DFT results

[r2SCAN+rVV10] AgBaAsSe3 (space group C2/m, no. 12): EFG Vzz (As) = -16.5 ×10²¹ V/m², asymmetry parameter η of the As EFG tensor = 0.09, unsigned quadrupole coupling constant (QCC) of As = 124 MHz, highest zero-field quadrupole resonance frequency of the As nuclei = 62.1 MHz
[DFT (r2SCAN)] ZnLuRbO3 (space group Cmcm, no. 63): EFG Vzz (Rb) = 6.72 ×10²¹ V/m², asymmetry parameter η of the Rb EFG tensor = 0.20, unsigned quadrupole coupling constant (QCC) of Rb = 21.7 MHz, highest zero-field quadrupole resonance frequency of the Rb nuclei = 10.9 MHz, EFG Vzz (Lu) = 16.0 ×10²¹ V/m², asymmetry parameter η of the Lu EFG tensor = 0.95
[DFT (r2SCAN)] PdLaLiGe2 (space group I-4m2, no. 119): EFG Vzz (Li) = -0.02 ×10²¹ V/m², EFG Vzz (La) = 4.98 ×10²¹ V/m², asymmetry parameter η of the La EFG tensor = 0.00, unsigned quadrupole coupling constant (QCC) of La = 24.8 MHz, highest zero-field quadrupole resonance frequency of the La nuclei = 5.31 MHz, EFG Vzz (Pd) = -0.58 ×10²¹ V/m²
[r2SCAN+rVV10] Ga2LiRbCl8 (space group R-3, no. 148): EFG Vzz (Rb) = 0.22 ×10²¹ V/m², asymmetry parameter η of the Rb EFG tensor = 0.00, unsigned quadrupole coupling constant (QCC) of Rb = 0.723 MHz, highest zero-field quadrupole resonance frequency of the Rb nuclei = 0.362 MHz, EFG Vzz (Li) = -0.009 ×10²¹ V/m², asymmetry parameter η of the Li EFG tensor = 0.00
[DFT (r2SCAN)] Zn3MgCa2Ge4 (space group P-4m2, no. 115): EFG Vzz (Ca) = 0.99 ×10²¹ V/m², asymmetry parameter η of the Ca EFG tensor = 0.44, unsigned quadrupole coupling constant (QCC) of Ca = 0.973 MHz, highest zero-field quadrupole resonance frequency of the Ca nuclei = 0.204 MHz, EFG Vzz (Mg) = -0.78 ×10²¹ V/m², asymmetry parameter η of the Mg EFG tensor = 0.00
[r2SCAN+U] IrNiO4 (space group P2/c, no. 13): EFG Vzz (Ni) = -0.53 ×10²¹ V/m², asymmetry parameter η of the Ni EFG tensor = 0.28, unsigned quadrupole coupling constant (QCC) of Ni = 2.06 MHz, highest zero-field quadrupole resonance frequency of the Ni nuclei = 1.04 MHz
[DFT (r2SCAN)] Ag4MgSc (space group Cmmm, no. 65): EFG Vzz (Sc) = -0.66 ×10²¹ V/m², asymmetry parameter η of the Sc EFG tensor = 0.74, unsigned quadrupole coupling constant (QCC) of Sc = 3.52 MHz, highest zero-field quadrupole resonance frequency of the Sc nuclei = 0.709 MHz, EFG Vzz (Mg) = 0.62 ×10²¹ V/m², asymmetry parameter η of the Mg EFG tensor = 0.32
[r2SCAN+U] NiNaHP2O7 (space group P-1, no. 2): EFG Vzz (Na) = 1.05 ×10²¹ V/m², asymmetry parameter η of the Na EFG tensor = 0.18, unsigned quadrupole coupling constant (QCC) of Na = 2.64 MHz, highest zero-field quadrupole resonance frequency of the Na nuclei = 1.33 MHz, EFG Vzz (Ni) = 1.66 ×10²¹ V/m², asymmetry parameter η of the Ni EFG tensor = 0.25
[DFT (r2SCAN)] titanium diphosphate (space group P21/c, no. 14): EFG Vzz (Ti) = -1.04 ×10²¹ V/m², asymmetry parameter η of the Ti EFG tensor = 0.77, unsigned quadrupole coupling constant (QCC) of Ti = 6.19 MHz, highest zero-field quadrupole resonance frequency of the Ti nuclei = 1.24 MHz
[r2SCAN+rVV10] UBaRb2Se4 (space group P2/m, no. 10): EFG Vzz (Ba) = -7.85 ×10²¹ V/m², asymmetry parameter η of the Ba EFG tensor = 0.90, unsigned quadrupole coupling constant (QCC) of Ba = 44.8 MHz, highest zero-field quadrupole resonance frequency of the Ba nuclei = 25.2 MHz
[DFT (r2SCAN)] CuY2Ge6 (space group Amm2, no. 38): EFG Vzz (Cu) = -1.03 ×10²¹ V/m², asymmetry parameter η of the Cu EFG tensor = 0.39, unsigned quadrupole coupling constant (QCC) of Cu = 5.46 MHz, highest zero-field quadrupole resonance frequency of the Cu nuclei = 2.80 MHz
[r2SCAN+rVV10] Ba3AsBr2 (space group Immm): EFG Vzz (As) = 3.21 ×10²¹ V/m², asymmetry parameter η of the As EFG tensor = 0.99, unsigned quadrupole coupling constant (QCC) of As = 24.2 MHz, highest zero-field quadrupole resonance frequency of the As nuclei = 13.9 MHz, EFG Vzz (Br) = 1.09 ×10²¹ V/m², asymmetry parameter η of the Br EFG tensor = 0.30
[DFT (r2SCAN)] Rh2Hf (space group Pnma, no. 62): EFG Vzz (Hf) = 3.79 ×10²¹ V/m², asymmetry parameter η of the Hf EFG tensor = 0.23, unsigned quadrupole coupling constant (QCC) of Hf = 309 MHz, highest zero-field quadrupole resonance frequency of the Hf nuclei = 65.8 MHz
[r2SCAN+rVV10] niobium triselenide (space group P21/m, no. 11): EFG Vzz (Nb) = 5.98 ×10²¹ V/m², asymmetry parameter η of the Nb EFG tensor = 0.21, unsigned quadrupole coupling constant (QCC) of Nb = 46.3 MHz, highest zero-field quadrupole resonance frequency of the Nb nuclei = 7.69 MHz
[DFT (r2SCAN)] Rh9Ti3Y3Si2 (space group P-62m, no. 189): EFG Vzz (Si) = -0.94 ×10²¹ V/m², asymmetry parameter η of the Si EFG tensor = 0.00
[r2SCAN+rVV10] Cs2PS4 (space group P21/m): EFG Vzz (P) = 3.02 ×10²¹ V/m², asymmetry parameter η of the P EFG tensor = 0.77
[DFT (r2SCAN)] Al3GaRh2Sc2 (space group Cm, no. 8): EFG Vzz (Ga) = 4.32 ×10²¹ V/m², asymmetry parameter η of the Ga EFG tensor = 0.04, unsigned quadrupole coupling constant (QCC) of Ga = 17.9 MHz, highest zero-field quadrupole resonance frequency of the Ga nuclei = 8.94 MHz
[DFT (r2SCAN)] CsCdScF6 (space group Imma): EFG Vzz (Cs) = 0.69 ×10²¹ V/m², asymmetry parameter η of the Cs EFG tensor = 0.44, unsigned quadrupole coupling constant (QCC) of Cs = 0.057 MHz, highest zero-field quadrupole resonance frequency of the Cs nuclei = 0.012 MHz, EFG Vzz (Cd) = 7.35 ×10²¹ V/m², asymmetry parameter η of the Cd EFG tensor = 0.73
[DFT (r2SCAN)] RuMg4La (space group Pmma, no. 51): EFG Vzz (La) = 21.0 ×10²¹ V/m², asymmetry parameter η of the La EFG tensor = 0.16, unsigned quadrupole coupling constant (QCC) of La = 105 MHz, highest zero-field quadrupole resonance frequency of the La nuclei = 22.3 MHz, EFG Vzz (Ru) = 14.5 ×10²¹ V/m², asymmetry parameter η of the Ru EFG tensor = 0.23
[DFT (r2SCAN)] Ga4Cu3NiLa2 (space group P-4m2, no. 115): EFG Vzz (La) = 3.73 ×10²¹ V/m², asymmetry parameter η of the La EFG tensor = 0.07, unsigned quadrupole coupling constant (QCC) of La = 18.6 MHz, highest zero-field quadrupole resonance frequency of the La nuclei = 3.98 MHz, EFG Vzz (Ni) = 0.78 ×10²¹ V/m², asymmetry parameter η of the Ni EFG tensor = 0.00
[DFT (r2SCAN)] TaSnScO6 (space group P42nm, no. 102): EFG Vzz (Sc) = 2.56 ×10²¹ V/m², asymmetry parameter η of the Sc EFG tensor = 0.28, unsigned quadrupole coupling constant (QCC) of Sc = 13.6 MHz, highest zero-field quadrupole resonance frequency of the Sc nuclei = 2.89 MHz, EFG Vzz (Sn) = -4.06 ×10²¹ V/m², asymmetry parameter η of the Sn EFG tensor = 0.27
[DFT (r2SCAN)] Pd4NiSr2Ge3 (space group P-4m2, no. 115): EFG Vzz (Sr) = -0.41 ×10²¹ V/m², asymmetry parameter η of the Sr EFG tensor = 0.67, unsigned quadrupole coupling constant (QCC) of Sr = 3.02 MHz, highest zero-field quadrupole resonance frequency of the Sr nuclei = 0.484 MHz, EFG Vzz (Ni) = 1.46 ×10²¹ V/m², asymmetry parameter η of the Ni EFG tensor = 0.75
[DFT (r2SCAN)] SnZnAsP (space group I212121, no. 24): EFG Vzz (Zn) = 1.54 ×10²¹ V/m², asymmetry parameter η of the Zn EFG tensor = 0.78, unsigned quadrupole coupling constant (QCC) of Zn = 4.54 MHz, highest zero-field quadrupole resonance frequency of the Zn nuclei = 1.25 MHz, EFG Vzz (Sn) = -1.54 ×10²¹ V/m², asymmetry parameter η of the Sn EFG tensor = 0.54
[r2SCAN+U+rVV10] NH4Fe(HCO2)Cl2 (space group C2/c, no. 15): EFG Vzz (N) = -0.69 ×10²¹ V/m², asymmetry parameter η of the N EFG tensor = 0.93, unsigned quadrupole coupling constant (QCC) of N = 0.341 MHz, highest zero-field quadrupole resonance frequency of the N nuclei = 0.335 MHz, EFG Vzz (Fe) = 16.4 ×10²¹ V/m², asymmetry parameter η of the Fe EFG tensor = 0.01